Within DFT (PBEsol), tetragonal Cr1 F6 Nb1 (space group P4/mmm, no. 123) (lattice parameters set to NbMoF6 values) is found to have a net magnetic moment μ of 0.49 μB per atom.